r2SCAN meta-GGA run on Nb2Rh9Ga in P4/mmm finished: DOS at the Fermi level = 0.64 per eV per atom
r2SCAN meta-GGA run on Ag1 Cu1 Y3 in Cmcm finished: DOS at the Fermi level = 0.57 per eV per atom